DFT results

Within MACE-MPA-0 (machine-learned potential), the (1 0 0) surface of TiGeO4 (I-4m2) (3.7-Å-thick slab) is found to have a surface energy of 0.5 J/m².

Within GGA-PBEsol, the (100) surface of BaSrPtO3 (C2/m) (12.9 Å film) is found to have an electron affinity of 1.6 eV.

Within r²SCAN, aluminum-site germanium (next to 8 Al and 4 Cu) in CuAl4 intermetallic (I4/mmm) (Ge doping level: 12.5%) is found to have a lattice constant a of 2.799 Å, a lattice constant c of 19.16 Å, a mean distance from the doped site to its 12 nearest neighbours of 2.781 Å and a change in volume per atom of 1.544 %.

Neutral antisite nickel on the copper sublattice (4-fold site) in Cu2NiSiO5 (C2/m) (36 atoms per supercell) was studied in r²SCAN, where its mean outward shift of the defect site's first shell of neighbours equals -0.063 Å and its largest shift of a host atom equals 0.088 Å.

Within DFT-LDA, the (010) surface of CoGa2 (Cmcm) (12.6 Å film) is found to have a density of states within about 0.2 eV of the Fermi level of 0.442 states/eV per atom.

Within DFT-LDA, a neutral Nb interstitial in Ta2Nb6AsP7 (Pm) (32-atom cell, from the pure elements) (remark: doubtful: it includes the strain energy of another functional's geometry) is found to have a formation energy of 4.7 eV.

Silicon-site rhodium in Si2CN4 (Aea2) (Rh doping level: 25%) was studied in WC, where its calculated widest gap near the Fermi level equals 2.383 eV and its calculated gap between filled and empty levels equals 0.021 eV.

Within DFT-LDA, Ag4Cu3 intermetallic (R-3m) is found to have a density of states within about 0.4 eV of the Fermi level of 0.279 states/eV per atom.

A neutral Se vacancy (site 4 of 4) in HfPt4S2Se8 (P-3m1) (45-atom cell) was studied in PBE0, where its calculated widest gap near the Fermi level equals 0.672 eV and its calculated gap between filled and empty levels equals 0.672 eV.

The (0 1 0) surface of Y2ZnSn intermetallic (P21/m) (6.3-Å-thick slab) was studied in r²SCAN, where its surface energy equals 1.1 J/m².

Platinum-site palladium in barium platinum phosphide BaPtP2 (P2/m) (1 of 8 replaced) was studied in OFR2 (remark: doubtful: it includes the strain energy of another functional's geometry), where its substitution energy equals 0.5 eV.

Within GGA-PBEsol, neutral antisite carbon on the nitrogen sublattice (next to 6 Hf) in Hf3Zr2CN4 (C2/m) (30-atom simulation cell, with respect to the elemental phases) is found to have a formation energy of 1.4 eV.

The (1 0 0) surface of Rb2MgCl2I2 (I4/mmm) (10.2-Å-thick slab) was studied in HISS+SOC, where its electron affinity equals 1.7 eV.

A (100) film of Hf2In5 (about 10 Å thick) was studied in GGA-PBEsol, where its density of states within about 0.2 eV of the Fermi level equals 0.733 states/eV per atom.

A neutral interstitial hydrogen atom in Hf4ZrSSe9 (P3m1) (45 atoms per supercell) was studied in r2SCAN+D3(BJ) (remark: doubtful), where its calculated widest gap near the Fermi level equals 0.457 eV.

Within GGA-PBEsol, bromine-site chlorine (site 1 of 2) in Li2BrI (Cm) (1 of 12 replaced) is found to have a calculated widest gap near the Fermi level of 4.144 eV and a calculated gap between filled and empty levels of 4.144 eV.

Within GGA-PBEsol, Hf2N2Se (P63/mmc) is found to have a volume of 15 Å³ per atom.

The (1 0 0) surface of palladium indium germanide Pd5In2Ge (Pbam) (14.0-Å-thick slab) was studied in HSE, where its density of states within about 0.2 eV of the Fermi level equals 0.286 states/eV per atom.

The (1 1 0) surface of SnSi3C2Ge2 (Fmm2) (4.9-Å-thick slab) was studied in HSE, where its ionization potential equals 5.0 eV.

Within r²SCAN, the titanium rhodium nickel antimonide Ti2RhNiSb2 (R3m) is found to have a lattice constant a of 4.240 Å and a lattice constant c of 20.97 Å.

Ni7RhAl8 intermetallic (I4/mmm) (pair in the close arrangement) was studied in PET-OMAD-S (machine-learned potential), where its interaction energy of the pair (negative for attraction) equals -0.041 eV.

Within r2SCAN+D3(BJ), tellurium-site iodine (site 3 of 4) in MgZn6S3Te4 (Cm) (1 of 12 replaced) (remark: doubtful) is found to have a substitution energy of 1.2 eV.

Within r2SCAN-L, arsenic-site phosphorus (next to 6 Ti) in TiNbCAs (P-6m2) (1 of 8 replaced) (remark: doubtful: it includes the strain energy of another functional's geometry) is found to have a substitution energy of -0.4 eV.

Within MVS, Pt4TiPd3Si2Ge2 (I4mm) is found to have a density of states within about 0.4 eV of the Fermi level of 0.436 states/eV per atom.